Task: estimate the AM05 result for a neutral K vacancy defect in KAgO₂ [Pmmm, #47] (32-atom supercell) (remark: doubtful).
Answer: total spin magnetic moment of the cell 0.223 μB and largest single-site spin moment (m_max) 0.010 μB

Q: What does r2SCAN give for a neutral Sn vacancy defect (next to 5 Se and 1 Te) in Sn₃Ge₃Se₅Te [P1, #1] (36-atom supercell)?
A: The theoretical max. energy gap near EF is 0.402 eV and the theoretical energy separation between the highest filled and lowest empty states is 0.000 eV.

Task: estimate the HSE06 result for Fe substituting for Nb in La2NbO5 [I4/m] (1 in 4) (remark: doubtful: two programs disagree under PBEsol).
Answer: substitution energy 2.95 eV

Task: estimate the PBEsol result for Au2CuSn3 [C2/m].
Answer: formation energy from the elements -0.17 eV atom⁻¹

Task: estimate the r2SCAN result for the (110) face of VCr [Imma, #74] (4.7-Å-thick slab).
Answer: electron work function 3.98 eV

Task: estimate the AM05 result for the (110) face of TiMnFePt [F-43m, #216] (8.5-Å-thick slab) (remark: doubtful).
Answer: total magnetic moment per atom 1.12 μB/atom

Q: What does r2SCAN give for Nb₃Mo₁₃ [Pm-3m, #221]?
A: The a is 6.349 angstrom, the ρ is 9.899 g cm⁻³, the mean NN distance is 2.742 angstrom and the average bond length from Nb to its 8 closest atoms is 2.754 angstrom.

Q: What does PBEsol give for an In atom occupying a Sn lattice site in chalcopyrite MgSnSb₂ (1 of 10 replaced)?
A: The theoretical max. energy gap near EF is 0.366 eV and the theoretical energy separation between the highest filled and lowest empty states is 0.000 eV.

Q: What does SevenNet-l3i5 (machine-learned potential) give for Zr₁₃Re₂Te₁₂ [I4, #79] (middle dopant pair)?
A: The pair binding energy (negative = bound) is -0.241 eV.

Task: estimate the HSE06 result for a Rh atom occupying a Cu lattice site (site 1 of 2) in famatinite-type Cu₃AsSe₄ (1 of 12 replaced).
Answer: density of states within about 0.4 eV of the Fermi energy 0.186 states/eV per atom

Q: What does LDA+U give for a neutral O vacancy defect (3-fold site) in VNbO₄ [C2/c, #15] (24-atom supercell)?
A: The total spin magnetic moment of the cell is 8.005 μB and the largest single-site spin moment (m_max) is 2.317 μB.

Q: What does r²SCAN+D3(BJ) give for Cu₂GeO₃ [Cc, #9]?
A: The electron band mass is 0.73 m_e.

Task: estimate the revTPSS result for the (100) surface of RbMgBi [P4/nmm] (7.4 Å film).
Answer: ionization potential (IP) 3.38 eV

Task: estimate the HISS result for a neutral C vacancy defect (site 1 of 4) in HfTi₅C₃ [C2/m, #12] (36-atom supercell).
Answer: density of states within about 0.4 eV of the Fermi energy 0.422 states/eV per atom

Task: estimate the PBEsol+DMFT result for Mn₂FeNi [P4/mmm, #123].
Answer: maximum dynamically screened moment of a d shell in the paramagnetic state 3.259 μB and largest unscreened (instantaneous) d-shell local moment 3.488 μB

Q: What does HSE06 give for a neutral Se vacancy defect in Al₂SSe₂ [Imm2, #44] (45-atom supercell)?
A: The theoretical max. energy gap near EF is 2.188 eV and the theoretical energy separation between the highest filled and lowest empty states is 2.188 eV.

Q: What does AM05 give for the (11-20) face of Ag₃Al [P-6m2, #187] (5.8-Å-thick slab) (remark: doubtful: it includes the strain energy of another functional's geometry)?
A: The E_surf is 1.28 J/m².

Q: What does HSE06 give for the (100) face of Nb₂Si [I4/mcm, #140] (9.2-Å-thick slab)?
A: The density of states within about 0.2 eV of the Fermi energy is 0.570 states/eV per atom.

Task: estimate the HISS result for a neutral As vacancy defect in U₂AsN₂ [P-3m1, #164] (30-atom supercell).
Answer: total spin magnetic moment of the cell 21 μB and largest single-site spin moment (m_max) 1.549 μB

Q: What does PBEsol give for a (001) film of TlCO₂H (roughly 9 angstroms thick)?
A: The ionization potential (IP) is 6.18 eV.

Q: What does HSE06 give for ordered Ta₀.₇₅Nb₀.₂₅Pt₃ [Fmm2, #42]?
A: The density of states within about 0.4 eV of the Fermi energy is 0.396 states/eV per atom.

Task: estimate the HSE06+D3(BJ) result for a neutral Se vacancy defect (site 1 of 7) in V₂Pt₂SSe₇ [Pm, #6] (24-atom supercell).
Answer: total spin magnetic moment of the cell 3.997 μB and largest single-site spin moment (m_max) 1.498 μB

Task: estimate the PBEsol result for the (10-10) face of TaMo₅ [P-3m1, #164] (15.5-Å-thick slab) (remark: doubtful).
Answer: density of states within about 0.2 eV of the Fermi energy 0.691 states/eV per atom

Task: estimate the WC result for P substituting for N (next to 2 Al, 3 In and 1 Sc) in Sc2In3AlN6 [P2/m] (1 in 12) (remark: doubtful: it includes the strain energy of another functional's geometry).
Answer: substitution energy 2.76 eV